Simulation summary

Task: estimate the r²SCAN result for Ge (Cmcm, No. 63).
Answer: crystallographic density Dx 4.897 g/cm^3, mean distance to the closest neighbouring atom 2.442 Å, a 4.008 Å, unit cell dimension b 11.17 Å, lattice parameter c 13.21 Å and average nearest-neighbor distance at the 4-coordinate Ge site 2.462 Å
Experiment gives Ge (diamond cubic, Fd-3m) a density of 5.323 g/cm³ (293 K).

Q: What does r2SCAN0+SOC give for HP-Bi2O3 (P31c) (-1.6% biaxial strain in the (0001) plane)?
A: The calculated Eg^dir is 3.683 eV, the strain energy is 3.165 meV atom⁻¹ and the ⟨σ∥⟩ (tension positive) is -2.011 GPa.
In experiments on unstrained Bi2O3 (β, tetragonal, P-421c), the band gap is 2.58 eV.

Task: estimate the r2SCAN+SOC result for Sc2InAl3Sb6 (Pm) (remark: doubtful: it includes the strain energy of another functional's geometry).
Answer: formation energy per atom -0.31 eV atom⁻¹

Q: What does GGA-PBEsol give for Gd3ScC (Pm-3m, No. 221) (fixed Gd3ScO cell)?
A: The electronic DOS in a window of about ±0.2 eV centered on the Fermi energy is 1.519 states/eV per atom, the spin polarisation near the Fermi level is 3.70 % and the largest on-site spin moment is 6.973 μ_B.

Q: What does r²SCAN give for Ca2LaTaO6 (R-3, No. 148)?
A: The static relative permittivity is 28.8.
When Ca2LaTaO6 (P21/c) is measured, the static permittivity is 23 (ceramic, at microwave frequency).

Task: estimate the GGA-PBEsol result for K2NaAgF6 (Fm-3m, No. 225) (remark: doubtful: a missing or small moment may come from starting with too little spin, or none).
Answer: formation energy per atom -2.08 eV atom⁻¹

Q: What does LDA give for SiGe3N4O2 (P1, No. 1)?
A: The effective mass of electrons is 0.38 m₀.

Q: What does MS-PBEl give for Hf2RhNi (P4/mmm, No. 123)?
A: The electronic DOS in a window of about ±0.2 eV centered on the Fermi energy is 0.938 states/eV per atom.

Q: What does r²SCAN give for Sc4In3N7 (R3m, No. 160) (uniaxial [0001] strain of -4.5%)?
A: The volume is 11.6 A^3/atom.

Q: What does HSE06 give for ScZrSnN (P63mc, No. 186) (remark: doubtful: it includes the strain energy of another functional's geometry)?
A: The formation energy per atom is -1.31 eV atom⁻¹.

Q: What does HISS give for Ga5AlN4As2 (P3m1, No. 156) (fixed Ga5AlN4P2 cell)?
A: The calculated E_gap is 0.00 eV.

Task: estimate the r2SCAN+SOC result for Mo5W3 (P4/mmm, No. 123).
Answer: calculated E_gap 0.00 eV